DFT results

Calculations on one impact of a neutral 25 eV Ar atom on (2×1)-reconstructed Si0.5Ge0.5(100) surface with every dimer atom capped by a single H (incident along the normal, aimed at a point 0.1 Å from the highest Si atom, on a line that passes 0.50 Å from H 1.4 Å above the top and 0.10 Å from Si at the top, slab at 0 K, depths below the host's highest atom, negative above it) with r2SCAN molecular dynamics (remark: one trajectory, not a mean) yield a depth coordinate of the projectile at time 33.4 fs of -1.16 Å, a depth coordinate of the projectile at time 67.3 fs of -0.69 Å, a depth coordinate of the projectile at time 143.3 fs of -1.21 Å, a depth coordinate of the projectile at time 212.4 fs of -1.87 Å, a depth coordinate of the projectile at time 329.6 fs of -3.20 Å and a depth coordinate of the projectile at time 405.4 fs of -4.33 Å.

With r2SCAN molecular dynamics, we obtain for one impact of a neutral 15 eV Ar atom on monolayer of WSe2 (incident along the normal, aimed at a point 0.1 Å from the highest W atom, on a line that passes 1.84 Å from Se at the top and 1.87 Å from Se at the top, slab at 0 K, depths below the host's highest atom, negative above it) (remark: one trajectory, not a mean) a depth coordinate of the projectile at time 1.3 fs of -3.44 Å, a depth coordinate of the projectile at time 8.9 fs of -2.79 Å, a depth coordinate of the projectile at time 16.7 fs of -2.14 Å, a depth coordinate of the projectile at time 24.9 fs of -1.50 Å, a depth coordinate of the projectile at time 35.9 fs of -0.89 Å and a depth coordinate of the projectile at time 38.7 fs of -0.81 Å.